Calculations on Y3Ti3Al2C2 (P4mm) (+4.5% biaxial strain in the (100) plane) with PET-MAD-S 1.6 (machine-learned potential) yield a strain energy per atom of 43.50 meV atom⁻¹ and a ⟨σ∥⟩ (tension positive) of 7.049 GPa.